compound & space group & theory & result \\
\hline
ordered Al₀.₂₅In₀.₇₅P & No. 215 & DFT-PBE & hole mass (harmonic mean over directions) 0.208 m_e \\
Li₃SbS₄ & No. 217 & AM05 & formation energy -0.72 eV/atom \\